DFT results

Calculations on the aqueous cleavage of the Si-N bond of Si(OSiH3)(NH2)2-NHSiH3 (a cluster model of silicon oxynitride) by F⁻ with NH4⁺ (3 further explicit waters, etchant at 1 mol/L, its parts already together, associative path) with PBE0-D3(BJ)/SMD//B3LYP-D4 (remark: this method missed its lab check) yield a ΔG of the product complex vs. separated reactants (25 °C) of -34.5 kJ/mol.
With r2SCAN-D4/SMD//B3LYP-D4, we obtain for aqueous oxalic acid attack on the Zn-O bond joining Zn(OH)(H2O)2 and OSn(OH)3 in a cluster model of an In/Ga/Zn/Sn oxide like IGZO or ITO (1 M etchant, 3 more waters treated explicitly, bond from the metal to the incoming group forms first) (remark: this method missed its lab check; includes the metal's uptake of water; the metal may hold too few waters; forms with a further bridge, which can be much lower, were left out) a ΔG of the product complex vs. separated reactants (25 °C) of -160.8 kJ/mol.